DFT results

crystal; symmetry; method; average electron effective mass [mₑ]
In7GaO12; C2/c; HSE06 with spin-orbit coupling where it matters, over all directions; 0.23
Sc3GaO6; R-3, no. 148; r²SCAN+rVV10; 3.67
Nd5As2O10Cl; C2/m; r²SCAN+rVV10; 0.82
TiGeO3; R-3, no. 148; DFT (r2SCAN); 1.93